crystal; symmetry; case; method; volume [Å3/atom]
MgHgS2; R3m, no. 160; (0001) biaxial strain, ε = -3.6%; DFT (PBEsol); 23.0